First-principles data

LaInS₂ in R3̄m, No. 166, at a pressure of 0.5 GPa by r²SCAN -> CBM effective mass 1.49 m_e